Calculated properties

GGA-PBEsol run on Cd-Au-Zn compound Cd2AuZn3 [R-3m], (0001)-plane biaxial strain: +1% finished: volume per atom = 17.0 Å³/atom
LDA run on Cs3ClBr2 [P-3m1] finished: lowest zone-centre optic mode frequency (negative when imaginary) = 47.49 cm⁻¹